According to CCSD(T)//ωB97X-D3(BJ), the gas-phase dissociative ionization e⁻ + Pt(CO)2(PH3) → Pt(CO)(PH3) + CO⁺ + 2 e⁻ (remark: not checked against measurements) has a thermochemical threshold Eth(0 K) of 14.84 eV.
At the PBE0-D3(BJ)//ωB97X-D3(BJ) level, the gas-phase ion-pair dissociation e⁻ + RhCl2Br → RhCl2⁺ + Br⁻ + e⁻ (remark: not checked against measurements; a ground state's spin is unsure) shows a thermochemical threshold Eth(0 K) of 8.32 eV.
At the PBE0-D3(BJ)//ωB97X-D3(BJ) level, the gas-phase dissociative ionization e⁻ + ZrCl3(StBu) → ZrCl3⁺ + StBu + 2 e⁻ (remark: not checked against measurements) shows a thermochemical threshold Eth(0 K) of 11.43 eV.
At the B2GP-PLYP-D3(BJ)//ωB97X-D3(BJ) level, the gas-phase ion-pair formation e⁻ + Ti(OtBu) → Ti⁺ + OtBu⁻ + e⁻ (remark: not checked against measurements; a ground state's spin is unsure; spin-contaminated) shows a thermochemical threshold Eth(0 K) of 8.97 eV.
According to ωB97M-V//ωB97X-D3(BJ), the gas-phase ion-pair dissociation e⁻ + SiH2BrI → SiH2I⁺ + Br⁻ + e⁻ (remark: not checked against measurements) has a thermochemical threshold Eth(0 K) of 8.18 eV.
At the CCSD(T)//ωB97X-D3(BJ) level, the gas-phase dissociative electron attachment e⁻ + CuCl(CNMe) → CuCl + CNMe⁻ (as loosely held pieces) (CNMe: methyl isocyanide) (remark: not checked against measurements) shows a thermochemical threshold Eth(0 K) of 2.60 eV.
At the r²SCAN-D4//ωB97X-D3(BJ) level, the gas-phase dissociative ionization e⁻ + InF3(py) → InF2(py) + F⁺ + 2 e⁻ (py: pyridine) (remark: not checked against measurements) shows a thermochemical threshold Eth(0 K) of 22.26 eV.
According to CCSD(T)//ωB97X-D3(BJ), the gas-phase dissociative electron attachment e⁻ + HOCl → OH + Cl⁻ (remark: not checked against measurements) has a thermochemical threshold Eth(0 K) of -1.22 eV.
According to r²SCAN-D4//ωB97X-D3(BJ), the gas-phase dissociative ionization e⁻ + NMe2 → MeN=CH2⁺ + H + 2 e⁻ (parent molecule: dimethylaminyl radical) (remark: not checked against measurements) has a thermochemical threshold Eth(0 K) of 10.38 eV.
According to CCSD(T)//ωB97X-D3(BJ), ion-pair production in the gas phase (e + SiF3(NCO) → SiF3⁺ + NCO⁻ + e) (remark: not checked against measurements) has a thermochemical threshold Eth(0 K) of 11.03 eV.
At the ωB97M-V//ωB97X-D3(BJ) level, the reaction Al(SiCl3)Cl2(g) + e⁻ → Al(SiCl3)Cl(g) + Cl⁻(g) (remark: not checked against measurements) shows a thermochemical threshold Eth(0 K) of 1.38 eV.
According to r²SCAN-D4//ωB97X-D3(BJ), the gas-phase dissociative ionization e⁻ + InF2Cl → InFCl + F⁺ + 2 e⁻ (remark: not checked against measurements) has a thermochemical threshold Eth(0 K) of 21.88 eV.
At the B2GP-PLYP-D3(BJ)//ωB97X-D3(BJ) level, the gas-phase ion-pair dissociation e⁻ + IrF4 → IrF3⁺ + F⁻ + e⁻ (remark: not checked against measurements; includes a large, rough spin-orbit shift; a ground state's spin is unsure) shows a thermochemical threshold Eth(0 K) of 11.19 eV.
According to r²SCAN-D4//ωB97X-D3(BJ), the gas-phase dissociative electron attachment e⁻ + InMe(OtBu) → InMe⁻ + OtBu (remark: not checked against measurements) has a thermochemical threshold Eth(0 K) of 1.72 eV.
According to ωB97M-V//ωB97X-D3(BJ), the fragmentation of gaseous SnF(NH2)3 into SnF(NH2)2 and NH2⁻ upon electron capture (remark: not checked against measurements) has a thermochemical threshold Eth(0 K) of 2.45 eV.
At the r²SCAN-D4//ωB97X-D3(BJ) level, the gas-phase electron–HfClBr3 collision process yielding the HfClBr2⁺ fragment ion, a neutral Br atom and 2 free electrons (remark: not checked against measurements) shows a thermochemical threshold Eth(0 K) of 12.21 eV.
At the B2GP-PLYP-D3(BJ)//ωB97X-D3(BJ) level, the gas-phase dissociative electron attachment e⁻ + WO2(NMe2) → WO2⁻ + NMe2 (remark: not checked against measurements; spin-contaminated) shows a thermochemical threshold Eth(0 K) of 2.48 eV.
According to r²SCAN-D4//ωB97X-D3(BJ), the gas-phase dissociative electron attachment e⁻ + NiCp(allyl) → NiCp + allyl⁻ (remark: not checked against measurements) has a thermochemical threshold Eth(0 K) of 3.16 eV.
At the PBE0-D3(BJ)//ωB97X-D3(BJ) level, the fragmentation of gaseous RuCl3(OH) into RuCl3 and OH⁻ upon electron capture (remark: not checked against measurements) shows a thermochemical threshold Eth(0 K) of 0.93 eV.
According to PBE0-D3(BJ)//ωB97X-D3(BJ), the gas-phase dissociative ionization e⁻ + HfI(NMe2)3 → Hf(NMe2)3⁺ + I + 2 e⁻ (remark: not checked against measurements) has a thermochemical threshold Eth(0 K) of 9.50 eV.
According to ωB97M-V//ωB97X-D3(BJ), the gas-phase dissociative electron attachment e⁻ + 4-CF3C6H4NH2 → C7H4F3⁻ (SMILES FC(F)(F)c1cc[c]cc1) + NH2 (parent molecule: 4-(trifluoromethyl)aniline) (remark: not checked against measurements) has a thermochemical threshold Eth(0 K) of 2.96 eV.
According to r²SCAN-D4//ωB97X-D3(BJ), the gas-phase reaction e + HNiPr2 → (CH3)2CHNHCH(CH2)CH3⁺ + H + 2e with rearrangement of the fragment ion (parent molecule: diisopropylamine) has a thermochemical threshold Eth(0 K) of 8.47 eV.
At the B2GP-PLYP-D3(BJ)//ωB97X-D3(BJ) level, the gas-phase DI process e⁻ + Co(CO)2(NO)(OH2) → 2e⁻ + Co(CO)2(NO)⁺ + H2O (remark: not checked against measurements) shows a thermochemical threshold Eth(0 K) of 7.86 eV.
At the PBE0-D3(BJ)//ωB97X-D3(BJ) level, the gas-phase dissociative ionization e⁻ + 4-MeOC6H4NH2 → C7H8NO (SMILES COc1ccc([NH])cc1) + H⁺ + 2 e⁻ (parent molecule: 4-methoxyaniline) shows a thermochemical threshold Eth(0 K) of 17.25 eV.